Computed values

According to r2SCAN+rVV10//rev-vdW-DF2, CH<sub>3</sub>CH<sub>2</sub>CH<sub>2</sub>CH<sub>2</sub>/Ru(10-11) (remark: the same calculation in rev-vdW-DF2 missed its lab check) has a formation energy referenced to gas-phase CH<sub>4</sub> and H<sub>2</sub> of 1.60 eV.